First-principles data

| Crystal | Space group | System | Theory | Result | experiment |
|---|---|---|---|---|---|
| ordered Hg0.4Zn0.6Se0.8Te0.2 | R3m, no. 160 | - | Stillinger-Weber (force field) | min. optical phonon freq. at Γ (imag. as negative) 31.02 cm^-1 | - |
| C4OS5 | Pc, no. 7 | pressure: 4 GPa | HSE06+D3 | electron band mass 1.30 mₑ | - |
| Ti3Pd2PtGe2Si | Amm2, no. 38 | - | PBEsol | density of states within about 0.2 eV of the Fermi energy 0.533 states/eV per atom | - |
| Fe4PtPd3 | P4/mmm | on the lattice of Fe4CoPd3 | HSE06 | calculated E_g 0.00 eV | - |
| spinel Ni2GeO4 | - | +3% uniaxial deformation along [110] | PBEsol | magnetic moment per atom 0.57 μB per atom | - |
| Os2Rh5Cu | I4/mmm, no. 139 | fixed Fe2Rh5Cu cell | PBEsol+DMFT | maximum dynamically screened moment of a d shell in the paramagnetic state 0.085 μB; max. instantaneous d moment 1.290 μB; quasiparticle mass renormalisation 1.084 | - |
| 4H-SiC | - | input structure: variant 2 in space group P63mc | GFN1-xTB (tight binding) | E − E(R3m) 4.20 meV per atom | - |
| ZnGeAs2 | P-4m2, no. 115 | - | vdW-DF | enthalpy of formation -0.13 eV per atom | ZnGeAs2 (I-42d): formation enthalpy -73.2 kJ/mol |
| MoN | P63/mmc, no. 194 | - | WC | density of states within about 0.2 eV of the Fermi energy 0.390 states/eV per atom | - |
| Mn5Co6Si | Immm, no. 71 | +4.5% isotropic strain within the (001) plane | SOGGA11 | magnetic moment per atom 1.74 μB per atom | - |
| Ni4AgPdSn8 | C2/m | -3% biaxial strain in the (001) plane | r²SCAN | mean atomic volume 18.8 Å³ per atom | - |
| PdNi2In | P4/mmm, no. 123 | +2% isotropic strain within the (001) plane | r²SCAN-L | density of states within about 0.2 eV of the Fermi energy 0.853 states/eV per atom; avg. Fermi velocity v_F 2.678 10⁵ m/s; near-E_F spin polarization -60.08 %; maximum atom-resolved spin moment 0.335 μB | - |